First-principles data

In3AlO6 (R3) / DFT (LDA) (remark: doubtful) / hole eff. mass (directional harmonic avg.): 2.295 m_0